DFT results

1. gas-phase H2 activation by RuCl2(CO)2 through oxidative addition to yield RuH2Cl2(CO)2: ωB97M-V on a saddle from the learned potential OrbMol-v2 (remark: not checked against measurements; DFT didn't confirm this saddle) electronic energy of the transition state for step 2 of 2 on the singlet pathway relative to the separated reactants -18.3 kJ/mol
2. Pca2_1 HfO2 (101) slab in vacuum (4 cation layers), polar axis c, 1×2 cell, with 1 × (O²⁻ added on the positive face and O²⁻ taken off on the negative face) per 73 Å² cell: HSE06 on r²SCAN+rVV10 geometries (remark: this method missed its lab check; it may have no barrier to the lower form; only metastable; the k-mesh can miss a band edge) bulk-based ionization potential (IP) of the positive polar face 7.73 eV, ionisation energy I from bulk E_v at the surface with negative bound charge 7.76 eV
3. the reaction Mo(C2H4)Cl3* → MoCl3* + C2H4* on Mo(110): RPBE//rev-vdW-DF2 (remark: this method puts whole depositions too far uphill) ΔE_rxn (species adsorbed separately) 0.23 eV
4. the aqueous cleavage of the Si-O bond of Si(OSiH3)F2-OSiH3 (a cluster model of SiO2) by HO2⁻ (keeping its O-O bond), 3 further explicit waters, etchant at 1 mol/L, associative path: r²SCAN-D4/SMD//B3LYP-D4 (remark: this method missed its lab check) Gibbs free energy change at 25 °C on going from the separated reactants to transition state 4 (breaking of the Si-O bond) 7.3 kJ/mol, free energy of the product complex with respect to the isolated reactants at 25 °C -25.9 kJ/mol
5. otherwise H-covered Si(110), reaction Si2Cl6(g) → SiCl3* + SiCl3* (dissociative adsorption) at two bonded surface atoms (bare Si and bare Si), 1.25 nm² cell: r²SCAN+rVV10 zero-point correction to the reaction energy (from the separated reactants to the product) 0.05 eV
6. Sr5Al9 (R-3m), r2SCAN structure: r²SCAN with spin–orbit coupling + Boltzmann transport with a constant mean free path (remark: not checked against measurements) orbital MR (B ⊥ I, Bλ = 100 T nm, three-axis average) 3.5 %, orbital MR (B ⊥ I, Bλ = 1000 T nm, three-axis average) 100 %, longitudinal Lorentz-force magnetoresistance Δρ/ρ_0 (three-axis mean, B × mean free path = 100 T nm) 1.9 %, longitudinal Lorentz-force magnetoresistance Δρ/ρ_0 (three-axis mean, B × mean free path = 1000 T nm) 31 %
7. bilayer α-In2Se3 with oppositely polarized layers (tetrahedral sides inward) in AcBbA BcCaB registry, at +1% biaxial strain, sites lettered from the bottom, anions in capitals: optB86b-vdW (remark: not checked against measurements; a layer's own planes slip at some shifts, so it may keep its form only by symmetry) calculated electronic band gap 0.47 eV
8. gaseous WF3⁻, triplet, anion of: tungsten trifluoride: ωB97X-D3(BJ) centre-to-ligand W–F distance 1.907 Å, angle F-W-F 120 degrees
9. gas-phase dissociative ionization e⁻ + SiHMe2Cl → SiHMeCl⁺ + CH3 + 2 e⁻: ωB97M-V//ωB97X-D3(BJ) (remark: not checked against measurements) thermochemical threshold E_th(0 K) 11.10 eV
10. amorphous In2O3, In atom (bonded to 6 O; 3.89 Å from the defect) at an O vacancy (charge +2; the missing O was bonded to 4 In; nearest metals In at 2.5 Å, In at 2.6 Å, In at 2.6 Å, In at 2.8 Å and In at 3.3 Å): DFT (r2SCAN) (remark: not checked against measurements; a learned potential made the glass; without the cell's charged background, about 0.2 eV higher per unit of positive charge; with the core hole its sign may differ) initial-state In 1s core-level shift (CLS) from the mean In binding energy in the defect-free film -0.34 eV, change in the atom's initial-state In 1s binding energy on introducing the defect -0.19 eV
11. gas-phase electron-impact dissociative ionization CF2ClBr + e⁻ → Cl⁺ + CF2Br + 2e⁻: r²SCAN-D4//ωB97X-D3(BJ) thermochemical threshold E_th(0 K) 16.32 eV
12. indium-doped wurtzite Al0.67Sc0.33N (2.08% of cation sites), stress-free, one quasi-random Al31Sc16InN48 cell: r²SCAN+rVV10 (remark: this method missed its lab check) high-frequency relative permittivity ε_∞ perpendicular to c 5.01, ε_∞,∥ 5.26
13. single W adatom on the Ru(0001) surface whose outermost layer is one-quarter In: transition-state theory on RPBE with PBEsol's prefactor (remark: not checked against measurements; the added element's arrangement is assumed) jump rate per path along the easiest diffusion direction at 25 °C 1.5e-24 s⁻¹, jump rate per path along the easiest diffusion direction at 100 °C 2.9e-17 s⁻¹, jump rate per path along the easiest diffusion direction at 250 °C 6.2e-09 s⁻¹, jump rate per path along the easiest diffusion direction at 400 °C 0.00025 s⁻¹
14. Si substituting for Ti at the (011) twin boundary in C54 TiSi2, one antisite atom per 1.13 nm², with a the shortest axis and c the longest: DFT (PBEsol) (remark: not checked against measurements) E_seg at the most stable segregation site, relative to a substitutional site in bulk TiSi2 (negative if bound) -0.80 eV
15. gaseous cyclo[CH(CH2CH3)CH2CH2CH2CH2CH2]: PBE0-D3(BJ) r_min(C–H) 1.090 Å, longest C-H bond length 1.10 Å, shortest C-C interatomic distance 1.520 Å, r_max(C–C) 1.53 Å
16. HCOO overlayer on Pt(111), 1.29 nm² cell: RPBE//rev-vdW-DF2 (remark: at best metastable in rev-vdW-DF2; a forced packing, past saturation) adsorbate formation energy, averaged over all adsorbates at 10.9/nm², with respect to H2O(g), CH4(g) and H2(g) 3.81 eV
17. quartz (silica) (P3221), Ga dopant on a Si site, charge +1, spin 1, about C1 symmetry, nucleus: O with 1 Si at 1.69 Å and 1 Ga at 1.93 Å, with the most spin, mean of 2 alike: hybrid DFT (HSE06) (remark: HSE06, which gave the structure, may spread the hole too far) a_iso(¹⁷O) -24.2 MHz, ¹⁷O axial hyperfine parameter b with A∥ = a + 2b -60.6 MHz, ¹⁷O NQCC -12.5 MHz, η_EFG 0.65, net unpaired spin inside the atomic Voronoi polyhedron 0.798 electrons, s-orbital spin population in the atom's PAW sphere 0.012 electrons
18. gas-phase reaction ZrF4(PMe3) → ZrF4 + PMe3: ωB97M-V//PBE0-D3(BJ) (remark: not checked against measurements) BDE at 298 K 78.0 kJ/mol, Gibbs free energy of reaction at 298 K and 1 bar 36 kJ/mol, Gibbs free energy of reaction at 500 K and 1 bar 4 kJ/mol, Gibbs free energy of reaction at 700 K and 1 bar -28 kJ/mol
19. aqueous conversion of [Cu(C2H3O2)(OH)(H2O)3] (square pyramidal, doublet, ligand bound by 1 carboxyl O) to [Cu(C2H3O2)(OH)(H2O)2] (square planar, doublet, ligand bound by 1 carboxyl O), balanced by liquid water; ligand, in any protonation state: acetate: r²SCAN-D4/SMD//B3LYP-D4 with no outer waters (remark: not checked against measurements) standard free energy change ΔG° at 25 °C 2.5 kJ/mol
20. aqueous conversion of [Bi(NH3)3(H2O)3]³⁺ (roughly octahedral, singlet) to [Bi(NH3)3(H2O)5]³⁺ (dodecahedral, singlet), balanced by liquid water: r²SCAN-D4/SMD//B3LYP-D4 with no outer waters (remark: not checked against measurements) standard free energy change ΔG° at 25 °C 3.0 kJ/mol
21. amorphous InGaZnO4, O atom (bonded to 1 In, 1 Ga and 1 Zn; 3.06 Å from the defect) at an O vacancy holding one H (charge -1; as H on metal; the missing O was bonded to 3 In and 1 Ga; nearest metals In at 1.6 Å, In at 1.8 Å, In at 2.2 Å, Zn at 3.5 Å and Ga at 3.6 Å): LAK on r²SCAN geometries (remark: such values missed their lab check; a learned potential made the glass; metals trap two of the electrons, and in HSE06 such forms are almost never as stable as charge +1; the sign means little, as η is near 1) C_Q(¹⁷O) -4.42 MHz
22. gas-phase negative ion formation via e⁻ + VO(NH2)3 → V(NH2)3⁻ + O: r²SCAN-D4//ωB97X-D3(BJ) (remark: not checked against measurements) thermochemical threshold E_th(0 K) 6.50 eV
23. O_3≡Si• defect near the interface of SiO2 on the polar faces of 4H-SiC, 4.6 Å into the amorphous SiO2 from interface 1, the Si face, (0001), of 4H-SiC against SiO2, total charge 0, reaction: Si• + NH3 → Si-NH2 + H: HISS (remark: one path at one site in one model; the bonds that change differ from those named; not checked against measurements) E_TS − E(DB⁰) − E(NH3, gas) 0.67 eV, final-state energy on the reaction path, measured from the unreacted neutral dangling bond and isolated NH3 -0.09 eV
24. the reaction SiH2I* → SiHI* + H* on Ni/Si-terminated NiSi(010) (axes b < a < c): rev-vdW-DF2 (remark: the barrier may be too low, as DFT didn't follow the whole path) Si-H bond length in the transition state (breaking bond) 2.13 Å, imaginary frequency of the transition state (magnitude, rigid slab) 550 cm^-1, transition-state net Bader charge of the adsorbate -0.12 e, ZPE correction to the forward barrier -0.08 eV
25. bare CoSi2(111), ending in a Si-Co-Si trilayer, surface Si atom (bonded to Co and Si, and to 2 O of the adsorbate; 0.4 Å above the adsorbate-free surface's top heavy atom) beside reacted O3 (split into 2 × O (on Si) and O (on Co and Si)), coverage 0.91 per nm²: r²SCAN ΔSCF on r²SCAN+rVV10 geometries (remark: its lab check passed, but had no case like this; other products may be lower) Si 2p3/2 core-level binding energy relative to E_F (calibrated against one experimental peak) 100.46 eV, Si 2p3/2 binding energy shift relative to the substrate peak 1.07 eV, Si 2p3/2 BE shift from the substrate line (initial-state part only) 0.83 eV, final-state term of ΔE_B(Si 2p3/2) relative to the substrate peak 0.24 eV
26. hydroxylated alpha-phase Al2O3 (0001) with 15.3 × 10¹⁴ bridging OH groups per cm², surface O atom (bonded to H and 2 Al, and to Al of the adsorbate; donating 2 H bonds to O; 0.1 Å above the adsorbate-free surface's top heavy atom) beside the adsorbed product of the step O-H* + AlMe2(OiPr) → O-AlMe(OiPr)* + CH4, coverage 0.73 per nm²: r²SCAN on r²SCAN+rVV10 geometries (remark: the product may have lower forms) O Bader charge (ground state) -1.54 e, Bader charge on O in the core-hole state, including the charge of the hole -0.99 e
27. wurtzite zinc oxide (P63mc), N dopant on an O site, net spin 2 μB at charge +3 and 1 μB at charge +2: DD-r²SCAN + one-dimensional multiphonon theory with HSE06 coupling (remark: one charge is never the lowest (negative U); the repulsion is overstated; such values missed their lab check badly, and real capture can be far faster) direct nonradiative multiphonon hole capture cross section at T = 300 K, initial charge state +2 2.1e-20 cm²
28. GaAs (F-43m), in shear on (110) along [1-10], other stresses relaxed: HSE06 on r²SCAN geometries (remark: on a coarse k-mesh that may miss the band edges) band gap at the r2SCAN maximum stress 0.00 eV
29. the gas-phase dissociative ionization e⁻ + RhCp(PF3) → Rh(PF3)⁺ + Cp + 2 e⁻: r²SCAN-D4//ωB97X-D3(BJ) (remark: not checked against measurements; a ground state's spin is unsure) thermochemical threshold E_th(0 K) 10.73 eV
30. wurtzite aluminum nitride, P dopant on an Al site, charge -1, spin 1/2, about Cs symmetry, nucleus: N with 3 Al at 1.82 to 1.83 Å, 2.52 Å from the atom with the most spin: PBEsol on HSE06 geometries (remark: this charge is never the stable one) ¹⁴N Fermi contact hyperfine constant 44.5 MHz, axial part b of the ¹⁴N hyperfine interaction (A∥ = a_iso + 2b) 7.40 MHz, ¹⁴N quadrupole coupling constant e²qQ/h 0.74 MHz, net unpaired spin inside the atomic Voronoi polyhedron 0.167 electrons
31. O vacancy with two H inside, in amorphous InGaZnO (cation ratio In:Ga:Zn = 2:1:3), mean over sites: HISS + transition-state theory with r²SCAN prefactors (remark: a learned potential made the glass; not checked against measurements) log10 k_hop(100 °C) in s⁻¹, minimum-E_a H migration between metal cations, defect charge 0 1.5, log10 k_hop(250 °C) in s⁻¹, minimum-E_a H migration between metal cations, defect charge 0 4.8, log10 k_hop(400 °C) in s⁻¹, minimum-E_a H migration between metal cations, defect charge 0 6.6
32. amorphous In-Ga-Zn-O (In:Ga:Zn = 2:1:1), In atom (bonded to 5 O; 3.50 Å from the defect) at an O vacancy (charge +2; the missing O was bonded to 2 In, 1 Ga and 1 Zn; nearest metals In at 2.1 Å, Zn at 2.4 Å, Ga at 2.4 Å, In at 2.7 Å and In at 3.5 Å): DFT (r2SCAN) (remark: such values missed their lab check, which had only other elements; a learned potential made the glass; the structure isn't a minimum in HSE06) quadrupole coupling constant C_Q of ¹¹⁵In -314 MHz, quadrupolar asymmetry 0.43